Simulation summary

| compound | symmetry | method | remark | E_mix (ref. Sn2Pb3SeTe4 and Sn2Cd3SeTe4, both I4/mmm) [meV/atom] |
|---|---|---|---|---|
| Sn4Cd5PbSe2Te8 | Amm2 | vdW-DF | doubtful: it includes the strain energy of another functional's geometry | 6.251 |